| compound | symmetry | theory | energy of mixing from Na2AlF5 and Na2GaF5 in the Immm structure [meV/atom] |
|---|---|---|---|
| Na4AlGaF10 | C2/m | r²SCAN | 0.058 |